gaseous WHCl5 by PBE0-D3(BJ) → R(W-H), central atom-ligand 1.655 Å, smallest W-Cl interatomic distance, central atom to ligand 2.249 Å, d_max(W-Cl), center to ligand 2.290 Å, IAO partial charge of the central W atom 1.23 e, Bader partial charge on the W centre 2.37 e
gaseous WH4⁺, doublet, cation of: tungsten tetrahydride by ωB97X-D3(BJ) → center-to-ligand W-H separation 1.674 Å, smallest angle subtended at tungsten by two bonded hydrogen atoms 107 degrees, largest angle subtended at W by two H atoms 111 degrees
the reactant complex of the gas-phase abstraction WH2Cp2 + NH2 → WHCp2 + NH3, doublet by ωB97X-D3(BJ) → W–H distance (bond broken in the reaction) 1.70 Å, Mayer bond order of the W–H bond broken in the reaction 0.90, separation of the nitrogen and hydrogen atoms between which the reaction forms a bond 3.10 Å, MBO(N–H) for the bond formed during the reaction 0.00
the reactant complex of the gas-phase abstraction WH2Cp2 + OH → WHCp2 + H2O, doublet by ωB97X-D3(BJ) → W–H distance (bond broken in the reaction) 1.69 Å, Mayer bond order of the W–H bond broken in the reaction 0.91, separation of the oxygen and hydrogen atoms between which the reaction forms a bond 2.56 Å, MBO(O–H) for the bond formed during the reaction 0.00
vapor-phase ligand metathesis of WCl6 with AlH(CH3)2 giving WHCl5 and Al(CH3)2Cl by ωB97X-D3(BJ) → d(W–H) of the new bond in the first product 1.65 Å, Mayer's bond order for the new tungsten-hydrogen bond in the first-listed product 0.87, Hirshfeld charge q(W) in the first product 0.53 e, interatomic distance R(Al-Cl) of the newly created bond in the second product 2.11 Å, Al-Cl Mayer BO (bond formed, product 2) 1.14, Hirshfeld partial charge q(Al) in the second product 0.58 e
the transition state of the gas-phase silylation WH2Cp2 + SiH2Cl2 → WH(SiHCl2)Cp2 + H2, singlet path by ωB97X-D3(BJ) → W-H distance (breaking bond) 1.91 Å, breaking-bond W-H MBO 0.38, H-Si distance (breaking bond) 1.69 Å, breaking-bond H-Si MBO 0.56, incipient W–Si bond distance 2.58 Å, Mayer bond index for the forming W-Si bond 0.78
gaseous WH2F4, name: tetrafluorodihydridotungsten by ωB97X-D3(BJ) → center-to-ligand W-H separation 1.670 Å, center-to-ligand W-F separation 1.855 Å, smallest angle subtended at tungsten by two bonded fluorine atoms 83 degrees, largest angle subtended at W by two F atoms 151 degrees, smallest ∠(F–W–H) 82 degrees, largest F–W–H bond angle 125 degrees